Computed values

HSE06 hybrid DFT gives a (100) slab of intermetallic MnCo4Ni8 (No. 12) (7.8 Å thick film) a theoretical band gap of 0.00 eV.

HSE06 hybrid DFT predicts that GeTe (No. 166) has a theoretical band gap of 0.00 eV. Measurements on GeTe (R3m) find an optical gap of 0.8 eV (crystalline, approximate absorption edge, probably Burstein-shifted above the true gap).

r2SCAN+rVV10 predicts that a (11-20) slab of Ta2Nb2CN (No. 156) (4.7 Å thick film) has a theoretical band gap of 0.00 eV.

HSE06 hybrid DFT gives CsRbNa4As2 (cesium rubidium sodium arsenide) (No. 25) a theoretical band gap of 0.61 eV.

HSE06 hybrid DFT predicts that the (100) surface of TaNi2Al5 (I4/mmm) (3.9 Å film) has a theoretical band gap of 0.00 eV.

HISS predicts that SrZnBiF (strontium zinc bismuth fluoride) (No. 129) has a theoretical band gap of 0.65 eV.

HISS predicts that the (10-10) surface of CoPdSb2 (P-3m1) (6.8 Å film) has a theoretical band gap of 0.00 eV.

HSE06 hybrid DFT predicts that a (001) slab of CsKO (cesium potassium oxide) (No. 12) (20.3 Å thick film) has a theoretical band gap of 1.41 eV.